Computed values

Formula & Space group & Theory & Mean bond length between the Br site and its 2 nearest neighbours [Å] \\
\hline
ScMnBr$_5$ & C2/c & PBEsol & 2.565 \\